Simulation summary

Compound	Space group	Case	Method	Remark	Surface energy γ [J/m2]
SnGe(101̄0) surface	P6₃mc, No. 186	-	r²SCAN	-	0.70
NiPtCr₂O₆(011̄2) surface	R3, No. 146	-	r2SCAN+U	may be polar	1.66
Hg₃IrO₆(112̄0) surface	R3̄, No. 148	-	r²SCAN	-	0.40
Cu₃ScS₄(100) surface	I4̄2m, No. 121	-	r²SCAN	-	0.43
LiTaO₃(011̄8) surface	R3̄c, No. 167	-	r²SCAN	-	1.23
Sr₄Bi₃(110) surface	I4̄3d, No. 220	-	r2SCAN+rVV10	-	0.70
LiSrO(001) surface	P4/nmm, No. 129	-	PBEsol	-	0.54
Li₄Ga₂Al(101̄1) surface	R3̄m, No. 166	-	r²SCAN	-	0.52
CuGaTeSe	Cc	(20-1) surface	r2SCAN+rVV10	-	0.52
Mg₄CdS₅(101) surface	I4̄m2, No. 119	-	r²SCAN	-	0.73
CdTiSnSe₄Br₂(011̄6) surface	P3m1, No. 156	-	r2SCAN+rVV10	-	0.29
RuPtAl₂(101) surface	P4/mmm, No. 123	-	r²SCAN	-	2.33
AgCu₄CdSn₂Te₄Se₄(100) surface	P4̄2m, No. 111	-	PBEsol	-	0.45
InAl₃As₄(105) surface	I4̄2m, No. 121	-	r2SCAN+rVV10	may be polar	1.05
Cu2Be13Te14	Pm	(001) surface	r²SCAN	may be polar	0.43
BaHf(BO₃)₂(101̄7) surface	R3̄, No. 148	-	r²SCAN	-	0.79
Co₃RhSn₃Ge₃Te₆(31̄2̄4) surface	R3̄, No. 148	spin-restricted	r²SCAN	-	0.86
Zr₄Pd₂N(110) surface	Fd3̄m, No. 227	-	r²SCAN	-	2.04
KGaSe₂(211) surface	I4̄m2, No. 119	-	r2SCAN+rVV10	-	0.47
NaHgAsS₄(100) surface	I4̄, No. 82	-	r2SCAN+rVV10	-	0.33
K₂Al₄GeSiAs₂(0001) surface	P3m1, No. 156	-	r2SCAN+rVV10	may be polar	0.59
Pb4Bi3	I-43d	(211) surface	r2SCAN+rVV10	-	0.50
D88 Zr₅Si₃(0001) surface	-	-	r²SCAN	-	1.88
cinnabar HgTe	P3121	(11-20) surface	r²SCAN	-	0.16